Simulation summary

When BNbRe (Fmmm) is calculated with DFT-PBE, the heat of formation is -0.38 eV/atom.

When AgBrFNa (R3m) is calculated with PET-MAD-S 1.6 (machine-learned potential), the lowest q = 0 optical phonon frequency ν_opt (minus sign if imaginary) is 58.87 cm^-1.

We ran DFT-PBE on VSi5C6 (P3m1) (no spin) (remark: doubtful: it includes the strain energy of another functional's geometry) and found that its energy difference E − EFM (reference initialized as FM) is 18.37 meV per V atom.

We ran GW (G0W0 from PBE) on BeO4Te (I-4) and found that its calculated minimum direct energy gap is 5.880 eV.